Calculated properties

r²SCAN+rVV10 gives Cu(acac)2 on hydroxylated α-Al2O3(0001) (15.3 bridging OH/nm²) (intact molecule, surface coverage 0.73 nm^-2) a shortest Cu(adsorbate)-O(surface) bond length of 2.42 angstrom, a shortest donor-H-to-acceptor distance in O-H···O hydrogen bonds from the surface of 1.87 angstrom and a largest change in Cu-O bond length on adsorption of 0.027 angstrom.